Within rev-vdW-DF2, SiH(CH3)3 adsorbed on Ru(0001) precovered with 1.3 hfac per nm² (1.59 nm² cell, hfac: hexafluoroacetylacetonate) (remark: an adsorbed state may be short-lived; it may split as it lands) is found to have a d_min(H–Ru), adsorbate H to surface Ru of 1.78 angstrom, a longest C-Si bond length in the adsorbate of 1.87 angstrom and a Si-H bond length of the adsorbed species of 1.59 angstrom.